crystal  symmetry  system  theory  remark  result
the gas-phase reaction IrCp(chd) → IrCp + chd  -  chd: 1,3-cyclohexadiene  r²SCAN-D4//PBE0-D3(BJ)  not checked against measurements  bond dissociation enthalpy at 298 K 455.0 kJ/mol
TiAlN2  I41/amd  Zn migration by the interstitial mechanism, an ordered alloy  optB86b-vdW on r²SCAN geometries  not checked against measurements  migration barrier (in all three dimensions) 0.65 eV; solution energy at the highest saddle (against bulk Zn) 9.98 eV
Si  Fd-3m  cleavage through a sheet of Be on Si sites in the (111) plane, 1.95 Be per nm² or 1 per 4 primitive cells of the plane, neutral cell, cut between atomic planes 2.36 Å apart  DFT-r2SCAN  not checked against measurements  change in the rigid work of separation per Be atom (from the pure crystal's) -1.00 eV; peak traction (in rigid separation) 20.6 GPa; relative change in the peak traction (from the pure crystal's) -7.5 %
bare (0001)-oriented β-Si<sub>3</sub>N<sub>4</sub> surface  -  O atom (bonded to C, and to Si of the surface) of intact adsorbed acetic acid, 0.67 nm⁻² coverage  r²SCAN ΔSCF on r²SCAN+rVV10 geometries  not checked against measurements; the surface is metastable, as it has a lower form; at best metastable, as a reacted form is lower  core-level O 1s binding-energy shift (relative to O bonded to C in gaseous AcOH) -0.83 eV; initial-state part of the O 1s shift (relative to O bonded to C in gaseous AcOH) 0.89 eV; final-state (screening) part of the O 1s shift (relative to O bonded to C in gaseous AcOH) -1.72 eV
one Bi atom on a suspended graphene membrane with two adjacent carbon atoms missing  -  at its adsorption site  r²SCAN+rVV10  this method missed its lab check  distance from the sheet's mid-plane 1.32 Å
4H-SiC  -  In replacing C, 4H, hex. C site, net charge -1, 1E+20 defects/cc, excl. free-carrier scattering, orientation avg.  HSE06 (partly with r²SCAN force constants) + T-matrix and Boltzmann transport  the same calculation in r2SCAN missed its lab check on dopants that give free carriers; the defect's scattering is probably a little low; from a small supercell, whose images affect the defect strongly  lattice thermal conductivity at 300 K (with only the defect's force-constant change) 247 W/(m K)
Cl substituting for Al at the (211) twin boundary in θ-CuAl2  -  boundary loaded with 1.36 solute atoms per nm²  DFT-PBEsol  not checked against measurements; may include another fault beside the boundary  segregation energy from the same sort of site in bulk CuAl2 (negative if bound) (most stable site) -0.79 eV
amorphous SiO<sub>2</sub> surface with an OH density of 4.1 nm⁻²  -  reaction O-H* + Hf(NMe2)4 → O-Hf(NMe2)3* + HNMe2 (Hf(NMe2)4 = tetrakis(dimethylamido)hafnium) at a full inhibitor layer of trimethoxy(phenyl)silane (bound by SiPh(OMe)3 + H* → SiC8H11O2* + CH4O; 2.1 per nm²), slab cell with a surface area of 1.45 nm²  r²SCAN+rVV10  not checked against measurements; one patch of a glass that a learned potential made; the slab has a lower form; the top may be a constrained point on the way into the layer  transition-state energy (relative to the separated reactants) -0.32 eV; activation barrier (from the adsorbed state) 0.55 eV
single Cu adatom on fcc Co(100)  -  -  transition-state theory on r²SCAN+rVV10 with RPBE's prefactor  this method missed its lab check on barriers  rate per path of hopping in the easiest direction (25 °C) 90000 s⁻¹; rate per path of hopping in the easiest direction (100 °C) 2.9e+06 s⁻¹; rate per path of hopping in the easiest direction (250 °C) 1.5e+08 s⁻¹; rate per path of hopping in the easiest direction (400 °C) 1.3e+09 s⁻¹
amorphous In-Ga-Zn oxide (In:Ga:Zn = 2:3:1)  -  Zn atom (bonded to 4 O; 3.52 Å from the defect) at an O vacancy holding one H (charge -1; as H on metal; the missing O was bonded to 1 In and 2 Ga; nearest metals Ga at 2.0 Å, In at 2.1 Å, Ga at 2.2 Å, Ga at 2.6 Å and Ga at 3.4 Å)  DFT-r2SCAN  such values missed their lab check; a learned potential made the glass; it may ionize in a larger cell; metals trap two of the electrons, and in HSE06 such forms are almost never as stable as charge +1  quadrupole coupling C_Q of ⁶⁷Zn -33.0 MHz; field-gradient asymmetry η 0.62
clean Mo(110) surface  -  F atom (bonded to Hf) of intact adsorbed HfF4, 0.89 nm⁻² coverage  r²SCAN on r²SCAN+rVV10 geometries  -  Bader charge of F (ground state) -0.70 e; Bader charge of F (with the core hole, counting its charge) 0.02 e; adsorbate's gain of Bader electrons with the core hole (which overstates the charge transfer) 0.74
amorphous InGaZnO<sub>4</sub>  -  O atom (of a hydroxyl; neighbours Ga at 1.89 Å (which has 4 O), Zn at 2.14 Å (4 O), Zn at 2.43 Å (4 O); H at 0.980 Å; 0.98 Å from the defect) at interstitial H (charge -1; as a hydroxyl; nearest metals Ga at 2.3 Å, Ga at 2.4 Å, Ga at 2.7 Å, Zn at 2.7 Å and Zn at 2.7 Å)  HSE06 on r²SCAN geometries  such values missed their lab check; a learned potential made the glass; the structure isn't a minimum in HSE06; it may ionize in a larger cell; metals trap two of the electrons, and in HSE06 such forms are almost never as stable as charge +1; includes a lasting rearrangement of the glass  quadrupole coupling C_Q of ¹⁷O -5.53 MHz; field-gradient asymmetry η 0.70
clean W(110) surface  -  reaction Mo(NtBu)2(NMe2)2 → Mo(NtBu)2(NMe2)* + NMe2* (Mo(NtBu)2(NMe2)2 = bis(tert-butylimido)bis(dimethylamido)molybdenum) at a full inhibitor layer of butanal (bound by butanal → C4H7O* + ½ H2; 4.0 per nm²), in-plane cell area 1.48 nm², pressure of the gas 10 Pa  transition-state theory on optB88-vdW//r²SCAN+rVV10  not checked against measurements; a structure isn't fully relaxed; from a constrained structure, not a true saddle; the inhibitors move aside, over an unknown barrier; with estimated vibrations  log10 of the rate constant of the reaction from the adsorbed state in s⁻¹ (250 °C) -36.3
CCC* → C2* + C* on Al/Sc-terminated Al<sub>3</sub>Sc(111)  -  -  RPBE//rev-vdW-DF2  -  activation barrier from the adsorbed reactant 1.43 eV
cubic Cu  Fm-3m  Fe_Cu at the ISF on the (111) plane  DFT-r2SCAN  an electronic state is unsure  Bader charge of Fe (on the site nearest the fault plane) 0.43 e; distance from Fe to its nearest atom (on the site nearest the fault plane) 2.532 Å; Bader charge of Fe (far from the fault) 0.42 e; distance from Fe to its nearest atom (far from the fault) 2.535 Å; relaxation volume (far from the fault) 1.4 Å³
the gas-phase reaction Zn(NEtMe)2 + H2O → Zn(NEtMe)(OH) + HNEtMe  -  -  transition-state theory on r²SCAN-D4//PBE0-D3(BJ)  not checked against measurements; the saddle lies below the separated products; the reactants first form a complex; the barrier from the reactants' complex may be much higher  log10 of the rate per molecule in s⁻¹ under 100 Pa of the co-reactant (200 °C) 6.0; log10 of the rate per molecule in s⁻¹ under 100 Pa of the co-reactant (300 °C) 5.3; log10 of the rate per molecule in s⁻¹ under 100 Pa of the co-reactant (400 °C) 4.9
ZrO<sub>2</sub>:Al (Pca2₁, 6.25% cation-site substitution, 1.56% of O sites vacant for charge balance)  -  Zr<sub>30</sub>Al<sub>2</sub>O<sub>63</sub> SQS (one configuration), (001) film strained biaxially by -1%, collective polarization reversal, o-t-o path  r²SCAN+rVV10  -  mean travel of the anions relative to the cations 0.474 Å; effective charge of an anion over its travel -2.02 e
gaseous AlH3(PH3)⁺  -  doublet, cation of: trihydrido(phosphine)aluminium  ωB97X-D3(BJ)  -  zero-point energy 1.228 eV; lowest harmonic wavenumber 84 cm-1; highest harmonic wavenumber 2560 cm-1
clean Ru(0001) surface  -  reaction [C2H3O2]* + Ru(PhEt)(Et-chd) → [C2H3O2]Ru(PhEt)* + Et-chd (Ru(PhEt)(Et-chd) = (1-ethyl-1,4-cyclohexadiene)(ethylbenzene)ruthenium) at a full inhibitor layer of acetic acid (bound by AcOH → C2H3O2* + ½ H2; 7.6 per nm²), slab cell with a surface area of 1.57 nm²  r²SCAN+rVV10  not checked against measurements; a higher saddle may lie on the way; from a constrained structure, not a true saddle  transition-state energy (relative to the separated reactants) 2.91 eV; activation barrier (from the adsorbed state) 3.45 eV
excess Rh atom dissolved in fluorosilicate glass (SiOF) at 7% F  -  total charge +2, E<sub>F</sub> halfway between the band edges, sample mean over cells with the metal at each cell's lowest-energy site  PBEsol on r²SCAN geometries  not checked against measurements; the glass is a bond-switching model  solution energy (against bulk Rh) 6.85 eV; solution energy (against a free Rh atom) 0.17 eV
orthorhombic SrCdGe  Pnma  r²SCAN geometry, b < a < c setting  r²SCAN + Boltzmann transport with a constant relaxation time  this method missed its lab check on Hall coefficients for a constant mean free path; its Fermi surface is small, so slight doping could change this greatly; the mean Hall coefficient's sign depends on the scattering that is assumed  ordinary weak-field Hall coefficient at 295 K (negative if electron-like) (field along a) -5.45 ×10⁻¹⁰ m³/C; ordinary weak-field Hall coefficient at 295 K (negative if electron-like) (field along b) 22.2 ×10⁻¹⁰ m³/C; ordinary weak-field Hall coefficient at 295 K (negative if electron-like) (field along c) 6.40 ×10⁻¹⁰ m³/C; ordinary weak-field Hall coefficient at 295 K (negative if electron-like) (averaged over directions) 7.73 ×10⁻¹⁰ m³/C
second transition state in the aqueous oxidation of the Si-H bond of SiH(GeH3)F-H (a cluster model of SiGe) by H2O2  -  3 further explicit waters, etchant at 1 mol/L, multistep oxidation; at this point: H-O forms, Si-H breaks and O-O breaks  B3LYP-D4/C-PCM  -  Si-H distance (bond to the leaving group) 1.560 Å; magnitude of the imaginary frequency 626 cm-1
Al_Hf–V_O complex at the 180° (100) domain wall in orthorhombic Pca2_1 HfO<sub>2</sub>  -  with the tetragonal pattern reversed and the polar layers in register, charge +1, defect at (0, 0, 0) and (-0.25, -0.25, -0.25) of the non-polar parent's cell, 3-fold O site, one defect per 51 Å² of wall  HSE06 on r²SCAN+rVV10 geometries  not checked against measurements; the defect partly reverses its neighbours; uncorrected for its images' field, which can attract the wall; the defect changes its form as the wall passes  size of its energy difference between the two domains 0.036 eV
the reaction Ni(iPr-dad)* → Ni* + iPr-dad* on Ni-terminated δ-Ni2Si(100) (axes b < a < c)  -  iPr-dad: 1,4-diisopropyl-1,4-diazabutadiene  optB88-vdW//rev-vdW-DF2  the same calculation in rev-vdW-DF2 missed its lab check; an earlier saddle may be higher  activation barrier from the adsorbed reactant 0.36 eV